PBEsol on rescaled r2SCAN geometries run on AlPt [P2₁3], freestanding 0.49 nm thick membrane with (100) surface orientation, made, 4 atomic layers, both surfaces Al/Pt-terminated and cut 0.92 Å above the next Al/Pt plane, T = 300 K, transport along the higher-conductivity in-plane <100> direction (remark: not checked against measurements) finished: ballistic conductance per width (Fermi level shifted by -0.2 eV) = 5.62 G₀/nm, ballistic conductance per width (Fermi level shifted by -0.1 eV) = 5.25 G₀/nm, ballistic conductance per width (Fermi level shifted by +0.1 eV) = 4.49 G₀/nm, ballistic conductance per width (Fermi level shifted by +0.2 eV) = 4.49 G₀/nm
ωB97M-V//ωB97X-D3(BJ) run on gas-phase formation of Ir(HCOO)(CO)₃ and CH₃CHCH₂ from Ir(CH₂CHCH₂)(CO)₃ and HCOOH by protonolysis (remark: this method missed its lab check on transition metals' reaction enthalpies) finished: reaction enthalpy at 298 K = -14.7 kJ/mol, Gibbs energy of reaction at 100 °C and 1 bar = -21.4 kJ/mol, Gibbs energy of reaction at 200 °C and 1 bar = -23.3 kJ/mol, Gibbs energy of reaction at 300 °C and 1 bar = -25.1 kJ/mol, Gibbs energy of reaction at 400 °C and 1 bar = -26.8 kJ/mol
ωB97X-D3(BJ) run on gaseous SiPh⁻, triplet, anion of: phenylsilicon finished: Si-C distance (center to ligand) = 1.911 Å
HSE06 on r2SCAN+rVV10 geometries run on Sc-doped rutile TiO₂ with 2 Sc replacing Ti and 1 O vacancy per 8 formula units, lowest-energy configuration found, (101) film coherently strained to SnO₂, space group P1 (remark: not checked against measurements) finished: calculated band gap = 3.94 eV
ωB97M(2)//PBE0-D3(BJ) run on gas-phase reaction Hf(GeH3)(NMe2)3 → Hf(NMe2)3 + GeH3 (remark: not checked against measurements) finished: bond dissociation enthalpy at 298 K = 307.9 kJ/mol
r2SCAN meta-GGA run on alpha-quartz SiO2 [P3221], As on Si's site next to interstitial H, charge 0, atom: Si with 4 O at 1.60 to 1.63 Å, 2.2 Å from the defect finished: Bader charge of Si (ground state) = 3.22 e, change in the Bader charge of Si (from the perfect crystal) = -0.01 e
B2GP-PLYP-D3(BJ)//ωB97X-D3(BJ) run on dipolar dissociation (DD) channel e⁻ + TiF(OH) → F⁻ + [Ti(OH)]⁺ + e⁻ (gas phase) (remark: not checked against measurements) finished: thermochemical threshold energy at 0 K = 9.73 eV
r2SCAN meta-GGA run on non-crystalline InGaZnO₄, O atom (bonded to 3 In and 1 Ga at 1.93 to 2.26 Å), melt-quench model no. 8, without defects (remark: such values missed their lab check; a learned potential made the glass) finished: quadrupole coupling C_Q of ¹⁷O = -2.11 MHz, field-gradient asymmetry η = 0.83
rev-vdW-DF2 run on β-Si₃N₄(0001) covered with NH₂ (6.0 nm⁻²) and NH (6.0 nm⁻²), band of the antisymmetric Si-N stretch of NH bonded to two Si (mixed with the bend of NH bonded to two Si; one mode per cell) at the reacting site after the step N-H* + MoF6 → N-MoF5* + HF, supercell cross-section 1.5 nm² (remark: the product may have lower forms) finished: mean length of the stretching bonds = 1.717 Å
harmonic transition-state theory on rev-vdW-DF2 run on the reaction CH2NH* → CHNH* + H* on Mo(321) (remark: this method missed its lab check on barriers) finished: log10 of the forward rate constant in s⁻¹ (200 °C) = 9.5, log10 of the forward rate constant in s⁻¹ (300 °C) = 10.2, log10 of the forward rate constant in s⁻¹ (400 °C) = 10.7, log10 of the backward rate constant in s⁻¹ (300 °C, per site at unit coverages) = 5.1, log10 of the reaction probability per collision from the gas (300 °C) = 0.0
r2SCAN+rVV10 run on hydroxylated α-Al2O3(0001), with 15.3 bridging OH per nm², gain peak (mostly the O-H stretch of hydrogen-bonded OH bonded to two Al; the lower in wavenumber of 2 such) in the infrared difference spectrum (after less before, reacting groups only, field normal to the surface, 20 cm-1 line width) of the step O-H* + O-MoF5* → (O)2MoF4* + HF (earlier: MoF6 binds at O-H and loses F as HF), 1.4 nm² cell (remark: such values missed their lab check in r2SCAN+rVV10; the product may have lower forms) finished: harmonic wavenumber = 3587 cm-1
RPBE//rev-vdW-DF2 run on surface reaction Si₃H₈* + Cl* → SiH₃SiH₂SiH₂* + HCl* on the Si-terminated Mo₃Si(110) surface (remark: not checked against measurements; an adsorbate has partly split) finished: reaction energy (each species adsorbed separately) = 0.67 eV